Computed values

DFT-LDA run on (110) IrV₉ surface (C2/m), film 7.9 angstroms in thickness finished: near-Fermi-level density of states (DOS, window half-width ≈ 0.2 eV) = 1.368 states/eV per atom